silver volume diffusion in crystalline fcc gold
functional: DFT (PBEsol)
remark: the same calculation in r2SCAN missed its lab check
excess energy of Ag on a substitutional site over the most favorable Ag configuration there: 0.00 eV
energy difference between the substitutional Ag–vacancy pair on Au sites and the most stable state of Ag there: 0.61 eV